Calculated properties

ωB97M(2)//PBE0-D3(BJ) gives the gas-phase reaction Zn(acac)2 + NH3 → Zn(NH2)(acac) + Hacac (acac: acetylacetonato) (remark: not checked against measurements) a reaction enthalpy ΔH_r at T = 298 K of 115.9 kJ mol⁻¹.
B2GP-PLYP-D3(BJ)//ωB97X-D3(BJ) predicts that the gas-phase dissociative ionization e⁻ + tBu-dad → (CH3)3CNCHCHN + tBu⁺ + 2 e⁻ (parent molecule: 1,4-di-tert-butyl-1,4-diazabutadiene) (remark: this method's mean absolute error is over its lab check's limit) has a minimum energy thermochemically required for the reaction at 0 K of 9.90 eV.
B2GP-PLYP-D3(BJ)//ωB97X-D3(BJ) predicts that the gas-phase dissociative electron attachment e⁻ + nPrOH → C2H5 + CH2OH⁻ (parent molecule: 1-propanol) (remark: not checked against measurements) has a minimum energy thermochemically required for the reaction at 0 K of 3.84 eV.
DD-PBE0 gives F on O's site in amorphous In-Zn oxide (In:Zn = 1:3) (at an O site originally bonded to Zn at 1.96 Å, Zn at 1.96 Å, Zn at 1.99 Å, In at 2.18 Å, Fermi level at the conduction band minimum, against ½F2 and ½O2) (remark: a learned potential made the glass; not checked against measurements; one site in one model; may include the glass's own relaxation) a formation energy in charge state +1 of -0.92 eV and a formation energy in charge state -1 of 1.60 eV.
rev-vdW-DF2 predicts that MoF4(ads) on Mo(110) (remark: this method missed its lab check) has an adsorption energy (negative values indicate binding) of -4.34 eV and a formation energy E_f with respect to solid molybdenum and gaseous HF and H2 of -3.97 eV.
PBE0-D3(BJ)//ωB97X-D3(BJ) predicts that the product complex of the gas-phase silylation InCp + SiH4 → In(SiH3) + CpH (multiplicity = 1) (remark: not checked against measurements) has a relative enthalpy at 298 K (vs. separated reactants) of 102.0 kJ mol⁻¹.
r²SCAN gives zinc blende Al0.75Sc0.25N with Ga on 16.7% of the cation sites (stress-free, one quasi-random Al28Sc12Ga8N48 cell) (remark: not checked against measurements) a relative energy (wurtzite phase = 0) of 89.1 meV per formula unit.
PBEsol predicts that cleavage through a sheet of Sb on Fe sites in the (110) plane of Fe (space group Im-3m) (4.55 Sb per nm² or 1 per 4 primitive cells of the plane, neutral cell, cut between atomic planes 1.97 Å apart) has a decohesion energy without relaxation at a separation of 2.2 Å beyond the equilibrium interplanar spacing of 4.195 J/m2 and an unrelaxed W_sep at large separation of 4.575 J/m2.
transition-state theory on optB88-vdW//r2SCAN+rVV10 gives the reaction O-H* + HfCp(NMe2)3 → O-Hf(C5H5)(NMe2)2* + HNMe2 (HfCp(NMe2)3 = (cyclopentadienyl)tris(dimethylamido)hafnium) at a full inhibitor layer of benzotriazole (bound by benzotriazole + OH* → C6H4N3* + H2O; 2.1 per nm²) on OH-terminated amorphous SiO2 (4.1 OH nm⁻²) (1.45 nm² surface unit cell, gas-phase pressure of 10 Pa) (remark: not checked against measurements; from a constrained structure, not a true saddle; one patch of a glass that a learned potential made; the slab has a lower form; the top may be a constrained point on the way into the layer; with estimated vibrations) an Arrhenius activation energy of the reaction from the adsorbed state at 250 °C of 0.48 eV, a log10(k/s⁻¹) from the adsorbed state at 250 °C of 7.5, a log10(k_rev/s⁻¹) at 250 °C of 4.3 and a base-10 logarithm of the reactive sticking coefficient, 250 °C of -0.2.
PBEsol on r2SCAN geometries gives glide on (0001) with slip vector 1/3[1-100] in Ge (germanium) (space group P63/mmc, No. 194) (slip between the closely spaced atomic planes (glide set)) (remark: not checked against measurements) an unstable stacking fault energy γ_usf with relaxation only normal to the slip plane of 1471 mJ/m² and a GSFE at full slip (normal relaxation only) of -43.4 mJ/m².
r²SCAN gives the 90° Lomer dislocation in BN (boron nitride) (space group F-43m, No. 216) (Burgers vector b = 1/2⟨110⟩, ξ = ⟨110⟩, glide on (001), lowest-energy core configuration among those tried, dipole supercell, d_core–core = 11 Å) (remark: the same calculation in HSE06 missed its lab check; the crystal between the cell's cores is strongly sheared) an E_HOMO − E_VBM(bulk) over both dislocation cores, with bulk E_g = 5.0 eV of 1.71 eV and an energy of the lowest empty state with respect to the top of the bulk valence band, taken over both cores, at a bulk energy gap of 5.0 eV of 3.64 eV.
r2SCAN with half a core hole gives an O atom (neighbours Zn at 1.85 Å (which has 4 O), Zn at 1.90 Å (4 O), In at 2.11 Å (5 O)) in a-In–Ga–Zn–O with cation ratio In:Ga:Zn = 2:1:2 (non-defective cell, melt-quench realization 4, spectrum broadened by 1 eV, photon energies calibrated using the experimental ZnO peak) (remark: such values missed their lab check; a learned potential made the glass) an O K-edge XANES onset energy at σ = 0.25 Mb of 531.52 eV, an E_centroid (O K-edge XAS, 528–548 eV) of 538.60 eV, an O K-edge XAS peak position (1st of 2 peaks) of 534.7 eV and an O K-edge photoabsorption peak location (no. 2 of 2) of 537.2 eV.